Relaxed structures from a DFT study of Cl substituting for Ir at the coincidence interface of IrAl(110) with O-terminated α-quartz SiO2(0001)

They can include metastable forms and reference structures, such as a clean host or a free molecule. Learned potentials proposed many of the starting structures, and made any amorphous part.

A slab (Al63ClIr62O72Si30), relaxed in r2SCAN with the first 38 atoms held:
228
Lattice="0 8.4671 0 -14.9678 0 0 0 0 37.18" pbc="T T F"
Si -12.215 1.579 15.008
Si -9.733 5.807 15.061
Si -14.733 5.739 15.227
Si -7.29 1.727 15.259
Si -2.18 1.705 15.303
Si -4.706 5.992 15.285
O -13.592 0.952 15.493
O -0.994 4.904 15.822
O -10.976 5.304 15.922
O -5.91 1.82 16.134
O -8.476 5.984 16.102
O -3.346 6.146 16.165
O -8.473 1.477 16.342
O -11.264 1.665 16.34
O -3.3 1.253 16.43
O -0.937 1.65 16.403
O -5.817 5.534 16.43
O -13.713 5.913 16.502
Al -14.182 0.908 17.114
Al -2.096 5.154 17.146
Al -4.886 0.878 17.309
Al -7.585 5.045 17.321
Al -10.785 0.637 17.728
Al -10.874 5.057 17.655
Al -1.925 0.715 17.847
Al -7.863 0.76 17.882
Al -13.788 4.834 17.921
Ir -12.205 2.905 18.034
Al -4.857 4.988 17.969
Ir -9.213 7.127 18.039
Ir -6.293 2.949 18.109
Ir -0.476 2.998 18.096
Ir -9.199 3.079 18.081
Ir -3.297 3.081 18.127
Ir -3.395 7.19 18.108
Ir -12.468 7.272 18.088
Ir -6.241 7.305 18.103
Ir -0.278 7.27 18.103
O -8.782 2.974 6.51
O -11.352 7.25 6.539
O -6.068 7.251 6.505
O -13.94 2.915 6.643
O -3.561 3.073 6.626
O -1.344 7.324 6.618
O -4.601 2.25 7.547
O -7.073 6.504 7.526
O -9.659 2.238 7.65
O -12.173 6.41 7.647
O -2.258 6.452 7.622
O -14.81 2.132 7.753
Si -8.687 3.485 8.041
Si -11.264 7.683 8.094
Si -6.127 7.717 8.052
Si -13.861 3.381 8.19
Si -3.711 3.448 8.191
Si -1.346 7.67 8.197
O -6.765 0.637 8.5
O -9.306 4.87 8.515
O -11.972 0.528 8.651
O -14.521 4.739 8.696
O -4.415 4.789 8.686
O -2.049 0.506 8.784
O -7.415 3.15 8.978
O -9.954 7.38 8.99
O -12.584 3.052 9.118
O -4.96 7.347 9.103
O -0.107 7.288 9.156
O -2.579 3.051 9.271
Si -6.921 1.759 9.641
Si -9.426 6.001 9.655
Si -12.031 1.678 9.776
Si -14.522 5.912 9.801
Si -4.468 5.965 9.782
Si -2.071 1.652 9.911
O -10.564 1.951 10.392
O -5.517 2.027 10.404
O -13.037 6.183 10.367
O -3.012 6.206 10.442
O -7.994 6.259 10.367
O -0.609 1.883 10.55
O -8.013 1.248 10.711
O -10.497 5.494 10.754
O -13.053 1.202 10.943
O -0.546 5.469 11.014
O -5.508 5.554 10.952
O -3.106 1.204 11.082
Si -9.444 1.414 11.43
Si -11.936 5.699 11.453
Si -7.002 5.728 11.533
Si -4.59 1.521 11.632
Si -2.014 5.74 11.629
Si -14.474 1.466 11.661
O -9.86 8.439 12.019
O -12.391 4.293 12.091
O -7.497 4.298 12.093
O -5.231 0.208 12.312
O -2.578 4.405 12.344
O -14.942 0.13 12.437
O -9.31 2.477 12.636
O -11.837 6.824 12.605
O -14.354 2.674 12.725
O -1.957 6.906 12.742
O -4.506 2.668 12.771
O -6.984 6.784 12.763
Si -10.816 7.914 13.216
Si -8.434 3.673 13.255
Si -13.298 3.753 13.312
Si -6.139 7.972 13.446
Si -3.545 3.759 13.459
Si -0.986 7.943 13.508
O -11.605 0.706 13.804
O -9.402 4.803 13.839
O -14.095 4.983 13.963
O -7.146 0.54 14.161
O -1.943 0.604 14.17
O -4.498 4.86 14.161
O -12.371 3.077 14.431
O -9.951 7.266 14.4
O -7.51 3.116 14.464
O -2.626 3.064 14.601
O -5.148 7.372 14.591
O -0.203 7.199 14.694
Ir -9.326 0.697 20.048
Al -13.787 2.795 19.976
Al -10.788 2.823 20.023
Ir -12.31 4.935 20.044
Al -10.816 7.048 19.959
Al -1.824 7.049 20.034
Ir -12.288 0.708 20.068
Ir -6.333 0.718 20.113
Ir -3.336 0.709 20.086
Ir -0.351 0.744 20.089
Al -7.812 2.834 20.066
Al -4.822 2.809 20.085
Al -1.85 2.844 20.115
Ir -9.326 4.949 20.077
Ir -6.333 4.947 20.097
Ir -0.329 4.939 20.074
Ir -3.323 4.967 20.134
Al -7.812 7.041 20.058
Al -13.823 7.073 20.098
Al -4.828 7.073 20.116
Al -13.789 0.72 22.132
Al -10.834 0.71 22.137
Al -7.837 0.709 22.148
Al -1.831 0.715 22.145
Al -13.817 4.942 22.12
Al -10.806 4.945 22.122
Al -4.83 0.711 22.166
Ir -12.311 2.828 22.158
Ir -9.32 2.808 22.179
Ir -6.332 2.827 22.211
Ir -3.338 2.829 22.206
Ir -0.326 2.822 22.191
Al -7.838 4.948 22.154
Al -4.831 4.949 22.162
Al -1.82 4.951 22.168
Ir -12.304 7.053 22.155
Ir -9.33 7.067 22.176
Ir -6.334 7.054 22.208
Ir -3.322 7.057 22.218
Ir -0.343 7.069 22.184
Ir -12.31 4.94 24.222
Ir -12.311 0.701 24.271
Ir -9.333 0.703 24.29
Ir -6.346 0.695 24.281
Ir -3.33 0.694 24.262
Ir -0.309 0.702 24.268
Al -13.797 2.825 24.291
Al -10.835 2.818 24.274
Al -7.822 2.825 24.305
Al -4.826 2.823 24.309
Al -1.828 2.817 24.291
Ir -9.32 4.932 24.265
Ir -6.323 4.946 24.299
Ir -3.326 4.931 24.295
Ir -0.334 4.942 24.276
Al -13.802 7.058 24.267
Al -10.825 7.06 24.277
Al -7.841 7.055 24.293
Al -4.82 7.05 24.315
Al -1.812 7.057 24.336
Ir -0.329 2.809 26.339
Ir -12.324 7.02 26.32
Al -7.869 0.709 26.443
Al -4.868 0.696 26.363
Al -1.776 0.679 26.363
Ir -3.32 2.748 26.367
Ir -12.312 2.79 26.355
Ir -9.335 2.827 26.36
Ir -6.335 2.821 26.375
Al -13.823 4.923 26.413
Al -10.845 4.929 26.375
Al -7.823 4.934 26.424
Al -4.781 4.92 26.444
Al -1.859 4.938 26.44
Ir -9.337 7.045 26.367
Ir -6.355 7.055 26.389
Ir -3.332 7.071 26.379
Ir -0.281 7.061 26.385
Al -10.888 0.694 26.509
Al -13.726 0.688 26.563
Ir -3.341 0.65 28.359
Ir -12.353 4.849 28.424
Ir -9.473 0.725 28.499
Ir -6.27 0.742 28.457
Ir -0.418 0.804 28.47
Al -13.881 2.812 28.536
Ir -0.355 4.944 28.455
Ir -9.3 4.952 28.462
Ir -6.325 4.986 28.491
Ir -3.342 5.215 28.538
Al -10.842 6.96 28.529
Al -7.815 2.745 28.554
Al -10.775 2.894 28.559
Al -4.928 7.108 28.637
Al -1.652 7.097 28.624
Al -7.856 7.194 28.582
Ir -4.68 2.944 28.776
Ir -1.996 2.947 28.774
Ir -13.296 7.609 28.826
Al -11.647 0.55 29.91
Al -13.812 5.765 30.2
Al -4.764 1.158 30.418
Al -1.931 1.154 30.424
Al -7.85 4.973 30.351
Al -3.331 3.644 30.67
Cl -11.761 1.248 31.924

A slab (Al63Ir63O72Si30), relaxed in r2SCAN with the first 38 atoms held:
228
Lattice="0 8.4671 0 -14.9678 0 0 0 0 37.18" pbc="T T F"
Si -12.215 1.579 15.008
Si -9.733 5.807 15.061
Si -14.733 5.739 15.227
Si -7.29 1.727 15.259
Si -2.18 1.705 15.303
Si -4.706 5.992 15.285
O -13.592 0.952 15.493
O -0.994 4.904 15.822
O -10.976 5.304 15.922
O -5.91 1.82 16.134
O -8.476 5.984 16.102
O -3.346 6.146 16.165
O -8.473 1.477 16.342
O -11.264 1.665 16.34
O -3.3 1.253 16.43
O -0.937 1.65 16.403
O -5.817 5.534 16.43
O -13.713 5.913 16.502
Al -14.182 0.908 17.114
Al -2.096 5.154 17.146
Al -4.886 0.878 17.309
Al -7.585 5.045 17.321
Al -10.785 0.637 17.728
Al -10.874 5.057 17.655
Al -1.925 0.715 17.847
Al -7.863 0.76 17.882
Al -13.788 4.834 17.921
Ir -12.205 2.905 18.034
Al -4.857 4.988 17.969
Ir -9.213 7.127 18.039
Ir -6.293 2.949 18.109
Ir -0.476 2.998 18.096
Ir -9.199 3.079 18.081
Ir -3.297 3.081 18.127
Ir -3.395 7.19 18.108
Ir -12.468 7.272 18.088
Ir -6.241 7.305 18.103
Ir -0.278 7.27 18.103
O -8.783 2.973 6.512
O -11.352 7.25 6.54
O -6.068 7.252 6.507
O -13.94 2.916 6.644
O -3.561 3.073 6.628
O -1.344 7.324 6.619
O -4.602 2.25 7.548
O -7.073 6.504 7.526
O -12.173 6.41 7.647
O -2.258 6.452 7.623
O -9.659 2.238 7.652
O -14.81 2.133 7.754
Si -8.688 3.485 8.043
Si -11.264 7.683 8.095
Si -6.127 7.718 8.053
Si -13.86 3.381 8.191
Si -3.712 3.448 8.192
Si -1.346 7.671 8.198
O -6.766 0.637 8.502
O -9.306 4.87 8.516
O -11.973 0.528 8.652
O -14.52 4.74 8.697
O -4.415 4.789 8.687
O -2.05 0.507 8.784
O -7.415 3.151 8.979
O -9.954 7.38 8.991
O -12.584 3.052 9.118
O -4.96 7.347 9.105
O -0.108 7.288 9.157
O -2.58 3.051 9.273
Si -6.921 1.759 9.642
Si -9.426 6.001 9.656
Si -12.031 1.679 9.777
Si -14.523 5.912 9.803
Si -4.468 5.965 9.783
Si -2.072 1.652 9.912
O -10.564 1.951 10.393
O -5.516 2.027 10.405
O -13.037 6.183 10.368
O -3.012 6.207 10.443
O -7.994 6.259 10.368
O -0.61 1.883 10.551
O -8.013 1.248 10.713
O -10.498 5.494 10.755
O -13.053 1.202 10.944
O -0.546 5.468 11.015
O -5.508 5.553 10.954
O -3.106 1.203 11.083
Si -9.444 1.413 11.431
Si -11.936 5.699 11.454
Si -7.003 5.727 11.534
Si -4.59 1.521 11.633
Si -2.014 5.74 11.629
Si -14.475 1.466 11.662
O -9.86 8.439 12.019
O -12.391 4.293 12.091
O -7.498 4.297 12.092
O -5.232 0.207 12.311
O -2.579 4.405 12.344
O -14.942 0.13 12.437
O -9.311 2.477 12.638
O -11.837 6.823 12.606
O -14.355 2.673 12.727
O -1.958 6.905 12.743
O -4.506 2.667 12.772
O -6.984 6.783 12.764
Si -10.816 7.914 13.217
Si -8.434 3.673 13.255
Si -13.298 3.753 13.312
Si -6.14 7.972 13.447
Si -3.546 3.759 13.459
Si -0.987 7.942 13.508
O -11.605 0.706 13.804
O -9.402 4.804 13.839
O -14.095 4.983 13.963
O -7.147 0.54 14.161
O -1.944 0.604 14.17
O -4.499 4.86 14.161
O -12.371 3.078 14.431
O -9.95 7.266 14.4
O -7.51 3.116 14.464
O -2.626 3.065 14.601
O -5.148 7.372 14.591
O -0.203 7.199 14.694
Ir -9.327 0.696 20.049
Al -13.787 2.795 19.977
Al -10.79 2.821 20.025
Ir -12.311 4.932 20.046
Al -10.818 7.048 19.959
Al -1.822 7.05 20.033
Ir -12.29 0.707 20.072
Ir -6.334 0.718 20.111
Ir -3.334 0.71 20.085
Ir -0.349 0.745 20.093
Al -7.814 2.833 20.064
Al -4.821 2.809 20.083
Al -1.848 2.844 20.116
Ir -9.328 4.949 20.076
Ir -6.333 4.947 20.095
Ir -0.328 4.939 20.077
Ir -3.322 4.967 20.134
Al -7.813 7.041 20.057
Al -13.823 7.073 20.099
Al -4.828 7.073 20.114
Al -13.789 0.718 22.138
Al -10.838 0.709 22.138
Al -7.838 0.708 22.145
Al -1.829 0.716 22.147
Al -13.817 4.942 22.121
Al -10.807 4.944 22.12
Al -7.835 4.947 22.147
Al -4.828 0.712 22.158
Ir -12.314 2.825 22.166
Ir -9.321 2.808 22.179
Ir -6.333 2.826 22.208
Ir -3.337 2.831 22.204
Ir -0.325 2.823 22.199
Al -4.833 4.95 22.159
Al -1.819 4.951 22.167
Ir -12.304 7.05 22.16
Ir -9.331 7.066 22.177
Ir -6.335 7.055 22.206
Ir -3.321 7.057 22.215
Ir -0.341 7.069 22.19
Ir -12.314 4.941 24.225
Ir -12.313 0.695 24.281
Ir -9.336 0.707 24.29
Ir -6.341 0.695 24.273
Ir -3.333 0.695 24.256
Ir -0.31 0.704 24.279
Al -13.799 2.821 24.307
Al -10.838 2.816 24.278
Al -7.823 2.823 24.306
Al -4.828 2.827 24.302
Al -1.829 2.817 24.291
Ir -9.314 4.927 24.256
Ir -6.328 4.946 24.297
Ir -3.327 4.934 24.289
Ir -0.334 4.943 24.284
Al -4.821 7.049 24.307
Al -13.801 7.063 24.277
Al -10.827 7.062 24.28
Al -7.847 7.055 24.296
Al -1.814 7.06 24.332
Al -10.807 4.929 26.318
Al -7.831 0.705 26.398
Al -4.866 0.696 26.363
Al -1.791 0.687 26.354
Ir -12.301 2.79 26.37
Ir -9.341 2.83 26.369
Ir -6.334 2.828 26.371
Ir -3.327 2.75 26.358
Ir -0.341 2.811 26.363
Al -13.821 4.92 26.4
Al -7.836 4.936 26.441
Al -4.783 4.922 26.435
Al -1.87 4.937 26.426
Ir -12.322 7.026 26.355
Ir -9.346 7.036 26.365
Ir -6.351 7.049 26.384
Ir -3.334 7.074 26.372
Ir -0.28 7.082 26.404
Al -10.877 0.697 26.512
Al -13.717 0.695 26.591
Ir -12.218 4.905 28.333
Ir -9.269 0.686 28.389
Ir -3.336 0.659 28.362
Ir -0.362 5.003 28.438
Ir -6.252 0.745 28.46
Ir -0.419 0.793 28.497
Al -7.796 2.782 28.543
Ir -9.359 4.963 28.467
Ir -6.325 4.985 28.491
Ir -3.347 5.224 28.532
Al -10.796 2.702 28.603
Al -13.948 2.908 28.568
Al -7.817 7.136 28.572
Al -4.921 7.119 28.635
Al -1.695 7.121 28.633
Al -10.976 7.192 28.601
Ir -2.002 2.97 28.749
Ir -4.679 2.951 28.772
Ir -13.576 7.197 28.795
Al -13.226 0.765 29.957
Al -7.871 4.965 30.345
Al -13.673 5.183 30.291
Al -4.76 1.171 30.418
Al -1.951 1.222 30.437
Ir -12.381 2.986 30.396
Al -3.331 3.665 30.666

A slab (Al63ClIr62O72Si30), relaxed in r2SCAN with the first 38 atoms held:
228
Lattice="0 8.4671 0 -14.9678 0 0 0 0 37.18" pbc="T T F"
Si -12.215 1.579 15.008
Si -9.733 5.807 15.061
Si -14.733 5.739 15.227
Si -7.29 1.727 15.259
Si -2.18 1.705 15.303
Si -4.706 5.992 15.285
O -13.592 0.952 15.493
O -0.994 4.904 15.822
O -10.976 5.304 15.922
O -5.91 1.82 16.134
O -8.476 5.984 16.102
O -3.346 6.146 16.165
O -8.473 1.477 16.342
O -11.264 1.665 16.34
O -3.3 1.253 16.43
O -0.937 1.65 16.403
O -5.817 5.534 16.43
O -13.713 5.913 16.502
Al -14.182 0.908 17.114
Al -2.096 5.154 17.146
Al -4.886 0.878 17.309
Al -7.585 5.045 17.321
Al -10.785 0.637 17.728
Al -10.874 5.057 17.655
Al -1.925 0.715 17.847
Al -7.863 0.76 17.882
Al -13.788 4.834 17.921
Ir -12.205 2.905 18.034
Al -4.857 4.988 17.969
Ir -9.213 7.127 18.039
Ir -6.293 2.949 18.109
Ir -0.476 2.998 18.096
Ir -9.199 3.079 18.081
Ir -3.297 3.081 18.127
Ir -3.395 7.19 18.108
Ir -12.468 7.272 18.088
Ir -6.241 7.305 18.103
Ir -0.278 7.27 18.103
O -8.783 2.973 6.513
O -11.353 7.25 6.541
O -6.069 7.253 6.508
O -13.94 2.917 6.645
O -3.562 3.075 6.628
O -1.344 7.326 6.621
O -4.604 2.252 7.549
O -7.075 6.506 7.528
O -12.176 6.411 7.65
O -2.26 6.454 7.624
O -9.66 2.239 7.654
O -14.811 2.134 7.754
Si -8.688 3.486 8.044
Si -11.266 7.684 8.097
Si -6.128 7.72 8.054
Si -13.862 3.383 8.192
Si -3.712 3.45 8.193
Si -1.348 7.672 8.2
O -6.766 0.64 8.502
O -9.307 4.872 8.516
O -11.973 0.53 8.651
O -14.522 4.741 8.698
O -4.415 4.793 8.687
O -2.051 0.509 8.785
O -7.416 3.153 8.981
O -9.956 7.381 8.993
O -12.587 3.053 9.121
O -4.962 7.35 9.107
O -0.111 7.29 9.16
O -2.581 3.053 9.274
Si -6.922 1.761 9.643
Si -9.428 6.001 9.657
Si -12.033 1.679 9.778
Si -14.525 5.913 9.805
Si -4.47 5.967 9.784
Si -2.073 1.655 9.914
O -10.566 1.952 10.395
O -5.518 2.029 10.407
O -13.04 6.185 10.371
O -3.014 6.21 10.445
O -7.996 6.26 10.37
O -0.611 1.886 10.552
O -8.015 1.249 10.713
O -10.5 5.493 10.755
O -13.055 1.201 10.944
O -0.549 5.468 11.016
O -5.51 5.554 10.954
O -3.107 1.205 11.084
Si -9.446 1.413 11.432
Si -11.938 5.698 11.454
Si -7.004 5.727 11.534
Si -4.592 1.52 11.634
Si -2.017 5.738 11.631
Si -14.477 1.465 11.662
O -9.862 8.438 12.018
O -12.395 4.291 12.09
O -7.499 4.296 12.092
O -5.234 0.204 12.309
O -2.584 4.401 12.34
O -14.948 0.127 12.432
O -9.312 2.475 12.64
O -11.837 6.821 12.608
O -14.355 2.669 12.73
O -1.96 6.899 12.749
O -4.509 2.662 12.777
O -6.985 6.781 12.766
Si -10.817 7.913 13.217
Si -8.435 3.672 13.255
Si -13.299 3.751 13.313
Si -6.14 7.971 13.447
Si -3.548 3.757 13.459
Si -0.988 7.941 13.508
O -11.606 0.705 13.804
O -9.403 4.804 13.839
O -14.097 4.981 13.963
O -7.146 0.541 14.16
O -1.944 0.604 14.171
O -4.498 4.86 14.161
O -12.37 3.078 14.432
O -9.95 7.267 14.401
O -7.51 3.117 14.465
O -2.625 3.065 14.601
O -5.148 7.372 14.591
O -0.201 7.2 14.694
Al -13.789 2.794 19.976
Al -10.786 2.821 20.024
Al -10.813 7.044 19.96
Al -1.826 7.047 20.029
Ir -12.288 0.702 20.076
Ir -9.325 0.694 20.052
Ir -6.334 0.717 20.111
Ir -3.34 0.71 20.08
Ir -0.35 0.743 20.087
Al -7.811 2.833 20.066
Al -4.823 2.81 20.083
Al -1.852 2.844 20.113
Ir -12.31 4.931 20.051
Ir -9.325 4.947 20.084
Ir -6.335 4.945 20.098
Ir -0.329 4.937 20.076
Ir -3.326 4.968 20.13
Al -7.811 7.039 20.06
Al -13.824 7.069 20.099
Al -4.83 7.07 20.113
Al -13.796 0.718 22.128
Al -10.828 0.708 22.132
Al -7.827 0.706 22.147
Al -1.844 0.714 22.131
Al -13.822 4.939 22.125
Al -10.802 4.944 22.129
Al -4.827 0.71 22.161
Ir -12.31 2.83 22.166
Ir -9.317 2.809 22.186
Ir -6.332 2.824 22.211
Ir -3.341 2.832 22.197
Ir -0.329 2.818 22.189
Al -7.831 4.946 22.163
Al -4.833 4.945 22.166
Al -1.828 4.946 22.167
Ir -12.301 7.042 22.17
Ir -9.33 7.064 22.186
Ir -6.333 7.051 22.208
Ir -3.327 7.05 22.212
Ir -0.347 7.068 22.18
Ir -12.31 0.705 24.264
Ir -9.325 0.705 24.287
Ir -6.332 0.69 24.28
Ir -3.328 0.694 24.252
Ir -0.332 0.699 24.258
Al -13.813 2.823 24.29
Al -10.822 2.82 24.28
Al -7.811 2.826 24.309
Al -4.825 2.819 24.305
Al -1.835 2.815 24.288
Ir -12.311 4.934 24.254
Ir -9.322 4.934 24.283
Ir -6.323 4.94 24.308
Ir -3.332 4.914 24.297
Ir -0.343 4.934 24.268
Al -4.813 7.042 24.31
Al -1.837 7.046 24.312
Al -13.805 7.054 24.254
Al -10.826 7.061 24.302
Al -7.838 7.052 24.296
Ir -0.296 7.034 26.34
Al -13.83 0.715 26.402
Al -10.828 0.706 26.438
Al -7.812 0.708 26.413
Al -4.834 0.676 26.388
Al -1.799 0.668 26.39
Ir -3.325 2.745 26.387
Ir -12.298 2.815 26.36
Ir -9.32 2.825 26.382
Ir -6.317 2.819 26.381
Ir -0.35 2.815 26.358
Al -13.805 4.92 26.372
Al -7.825 4.935 26.446
Al -10.832 4.953 26.376
Ir -6.341 7.04 26.374
Ir -3.331 6.988 26.383
Ir -12.349 7.076 26.368
Ir -9.33 7.065 26.391
Al -4.747 4.895 26.539
Al -1.915 4.911 26.497
Ir -3.314 0.551 28.417
Ir -12.337 4.922 28.404
Ir -0.302 4.918 28.396
Ir -9.333 0.72 28.502
Ir -6.257 0.746 28.469
Ir -12.329 0.817 28.496
Ir -0.373 0.86 28.498
Ir -9.359 4.98 28.484
Ir -6.362 4.981 28.513
Al -4.883 7.029 28.527
Al -1.617 7.092 28.536
Al -13.818 2.847 28.627
Al -7.795 2.768 28.56
Al -10.818 2.916 28.568
Al -10.947 7.029 28.562
Al -7.789 7.174 28.577
Ir -4.653 3.051 28.743
Ir -2.008 3.079 28.715
Ir -13.868 7.179 28.814
Al -10.835 0.736 30.37
Al -4.725 1.227 30.38
Al -1.944 1.277 30.396
Al -7.889 4.981 30.364
Al -13.799 5.386 30.353
Al -3.336 3.722 30.637
Cl -3.305 5.108 32.231

A slab (Al63ClIr62O72Si30), relaxed in r2SCAN with the first 38 atoms held:
228
Lattice="0 8.4671 0 -14.9678 0 0 0 0 37.18" pbc="T T F"
Si -12.215 1.579 15.008
Si -9.733 5.807 15.061
Si -14.733 5.739 15.227
Si -7.29 1.727 15.259
Si -2.18 1.705 15.303
Si -4.706 5.992 15.285
O -13.592 0.952 15.493
O -0.994 4.904 15.822
O -10.976 5.304 15.922
O -5.91 1.82 16.134
O -8.476 5.984 16.102
O -3.346 6.146 16.165
O -8.473 1.477 16.342
O -11.264 1.665 16.34
O -3.3 1.253 16.43
O -0.937 1.65 16.403
O -5.817 5.534 16.43
O -13.713 5.913 16.502
Al -14.182 0.908 17.114
Al -2.096 5.154 17.146
Al -4.886 0.878 17.309
Al -7.585 5.045 17.321
Al -10.785 0.637 17.728
Al -10.874 5.057 17.655
Al -1.925 0.715 17.847
Al -7.863 0.76 17.882
Al -13.788 4.834 17.921
Ir -12.205 2.905 18.034
Al -4.857 4.988 17.969
Ir -9.213 7.127 18.039
Ir -6.293 2.949 18.109
Ir -0.476 2.998 18.096
Ir -9.199 3.079 18.081
Ir -3.297 3.081 18.127
Ir -3.395 7.19 18.108
Ir -12.468 7.272 18.088
Ir -6.241 7.305 18.103
Ir -0.278 7.27 18.103
O -8.784 2.973 6.513
O -11.353 7.25 6.54
O -6.069 7.252 6.508
O -13.94 2.917 6.644
O -3.563 3.074 6.628
O -1.344 7.326 6.62
O -4.604 2.252 7.549
O -7.074 6.506 7.528
O -12.176 6.411 7.649
O -2.26 6.454 7.624
O -9.661 2.239 7.654
O -14.812 2.134 7.753
Si -8.689 3.486 8.043
Si -11.266 7.684 8.096
Si -6.128 7.72 8.053
Si -13.863 3.383 8.192
Si -3.712 3.451 8.192
Si -1.347 7.672 8.199
O -6.766 0.64 8.501
O -9.307 4.872 8.515
O -11.973 0.53 8.65
O -14.522 4.741 8.697
O -4.414 4.793 8.686
O -2.05 0.509 8.785
O -7.417 3.153 8.98
O -9.956 7.381 8.992
O -12.587 3.053 9.121
O -4.962 7.35 9.106
O -0.11 7.29 9.159
O -2.58 3.054 9.273
Si -6.923 1.761 9.642
Si -9.428 6.001 9.656
Si -12.034 1.679 9.777
Si -14.525 5.913 9.804
Si -4.469 5.967 9.784
Si -2.073 1.655 9.913
O -10.567 1.951 10.394
O -5.519 2.029 10.407
O -13.04 6.184 10.37
O -3.014 6.21 10.445
O -7.997 6.26 10.369
O -0.611 1.887 10.551
O -8.016 1.249 10.712
O -10.5 5.493 10.754
O -13.056 1.2 10.943
O -0.549 5.469 11.015
O -5.51 5.553 10.952
O -3.107 1.206 11.083
Si -9.446 1.413 11.431
Si -11.938 5.698 11.454
Si -7.004 5.727 11.534
Si -4.592 1.521 11.634
Si -2.017 5.738 11.63
Si -14.477 1.465 11.661
O -9.862 8.439 12.018
O -12.394 4.292 12.09
O -7.499 4.297 12.092
O -5.233 0.205 12.309
O -2.584 4.401 12.339
O -14.949 0.127 12.432
O -9.312 2.476 12.638
O -11.837 6.821 12.607
O -14.354 2.669 12.729
O -1.96 6.899 12.75
O -4.509 2.663 12.777
O -6.985 6.782 12.765
Si -10.817 7.913 13.217
Si -8.435 3.673 13.255
Si -13.299 3.751 13.312
Si -6.14 7.971 13.446
Si -3.547 3.758 13.459
Si -0.988 7.94 13.508
O -11.606 0.705 13.804
O -9.403 4.804 13.839
O -14.097 4.981 13.963
O -7.146 0.541 14.16
O -1.944 0.603 14.171
O -4.497 4.86 14.161
O -12.37 3.078 14.431
O -9.95 7.266 14.4
O -7.511 3.116 14.465
O -2.625 3.065 14.601
O -5.147 7.372 14.59
O -0.201 7.2 14.694
Ir -9.325 0.694 20.043
Al -13.794 2.794 19.979
Al -10.786 2.821 20.022
Ir -12.31 4.93 20.049
Al -10.814 7.043 19.96
Al -1.825 7.046 20.033
Ir -12.293 0.702 20.072
Ir -6.329 0.719 20.106
Ir -3.338 0.708 20.085
Ir -0.355 0.742 20.09
Al -7.807 2.835 20.065
Al -4.822 2.812 20.086
Al -1.853 2.843 20.119
Ir -9.326 4.946 20.078
Ir -6.333 4.949 20.09
Ir -0.333 4.937 20.08
Ir -3.326 4.963 20.14
Al -7.81 7.038 20.057
Al -13.827 7.067 20.099
Al -4.83 7.07 20.113
Al -13.804 0.717 22.127
Al -10.828 0.703 22.116
Al -7.823 0.706 22.135
Al -1.844 0.716 22.141
Al -13.819 4.937 22.122
Al -10.796 4.94 22.13
Al -4.83 0.713 22.163
Ir -12.312 2.827 22.161
Ir -9.317 2.806 22.173
Ir -6.324 2.834 22.2
Ir -3.342 2.826 22.22
Ir -0.338 2.822 22.2
Al -7.828 4.942 22.162
Al -4.84 4.944 22.172
Al -1.835 4.946 22.183
Ir -12.304 7.038 22.165
Ir -6.332 7.045 22.201
Ir -9.328 7.059 22.174
Ir -3.328 7.055 22.218
Ir -0.349 7.066 22.185
Ir -12.308 0.694 24.246
Ir -6.335 0.702 24.248
Ir -9.332 0.695 24.255
Ir -3.335 0.697 24.281
Ir -0.341 0.704 24.264
Al -13.809 2.819 24.285
Al -10.821 2.816 24.266
Al -7.807 2.819 24.292
Al -4.817 2.824 24.347
Al -1.863 2.82 24.34
Ir -12.305 4.93 24.251
Ir -9.312 4.921 24.279
Ir -6.323 4.927 24.315
Ir -3.35 4.933 24.315
Ir -0.335 4.936 24.27
Al -10.82 7.045 24.282
Al -7.827 7.043 24.287
Al -4.837 7.048 24.308
Al -13.814 7.053 24.267
Al -1.826 7.055 24.32
Ir -12.289 2.807 26.343
Al -13.808 0.715 26.357
Al -10.829 0.693 26.401
Al -7.836 0.675 26.36
Al -4.836 0.697 26.4
Al -1.815 0.706 26.407
Ir -9.314 2.799 26.35
Ir -6.327 2.768 26.377
Ir -0.332 2.827 26.367
Al -13.787 4.929 26.368
Al -10.784 4.93 26.395
Al -1.849 4.932 26.389
Ir -9.331 7.042 26.357
Ir -6.331 7.014 26.366
Ir -12.329 7.06 26.356
Ir -3.346 7.068 26.36
Ir -0.302 7.058 26.378
Ir -3.326 2.791 26.463
Al -7.76 4.919 26.523
Al -4.905 4.883 26.639
Ir -6.338 0.616 28.417
Ir -0.302 0.709 28.425
Ir -12.306 4.84 28.396
Ir -0.281 4.993 28.375
Ir -9.381 0.674 28.459
Ir -3.329 0.662 28.462
Ir -12.326 0.822 28.462
Ir -9.211 4.954 28.495
Ir -3.229 5.105 28.457
Al -4.815 7.031 28.526
Al -7.896 7.104 28.546
Al -7.917 2.695 28.551
Al -13.87 2.831 28.611
Al -10.77 2.899 28.576
Al -10.931 6.961 28.552
Al -1.75 7.098 28.615
Ir -13.746 7.104 28.809
Ir -1.695 2.91 28.862
Ir -5.51 3.373 28.938
Al -7.198 4.755 30.012
Al -4.981 1.359 30.235
Al -10.855 0.683 30.341
Al -3.489 3.541 30.309
Al -1.807 1.087 30.375
Al -13.739 5.309 30.352
Cl -7.027 5.478 32.014
